First-principles data

compound; space group; system; functional; result
α-PbO2-type SnO2; -; -2.25% uniaxial strain along [100], other dimensions held; rigid-ion Morse (force field); "energy difference ΔE with respect to the unstrained lattice 5.647 meV/atom; uniaxial stress (tension positive) -6.867 GPa"
CaTi4S8; R-3m; +2% uniaxial strain along [11-20], other dimensions held; DFT-PBE; "energy difference ΔE with respect to the unstrained lattice 3.025 meV/atom; uniaxial stress (tension positive) 2.417 GPa"
F4 K1 Y1; R-3m; -3.6% uniaxial strain along [11-20], other dimensions held; PET-MAD-S 1.6 (machine-learned potential); "energy difference ΔE with respect to the unstrained lattice 7.580 meV/atom; uniaxial stress (tension positive) -4.377 GPa"
ordered MoS1.5Se0.5; P3m1; +1.5% biaxial strain in the (0001) plane; PET-OMAD-S+D3(BJ) (machine-learned potential); "energy difference ΔE with respect to the unstrained lattice 6.318 meV/atom; average in-plane normal stress (+ tensile, − compressive) 3.974 GPa"
wurtzite MgTe; -; +3% biaxial strain in the (10-10) plane; DFT-PBEsol; "energy difference ΔE with respect to the unstrained lattice 9.324 meV/atom; average in-plane normal stress (+ tensile, − compressive) 1.507 GPa"
ordered Sc0.5In0.5N; P4/mmm; +1% uniaxial strain along [110]; DFT-r2SCAN; "energy difference ΔE with respect to the unstrained lattice 0.878 meV/atom; uniaxial stress (tension positive) 2.511 GPa"
wurtzite AlN; P63mc; -0.75% uniaxial strain along [11-20]; DFT-PBEsol; "energy difference ΔE with respect to the unstrained lattice 0.611 meV/atom; uniaxial stress (tension positive) -2.426 GPa"
LiLaIn6; P4/mmm; +2% uniaxial strain along [110]; MACE-MPA-0 (machine-learned potential); "energy difference ΔE with respect to the unstrained lattice 1.398 meV/atom; uniaxial stress (tension positive) 0.854 GPa"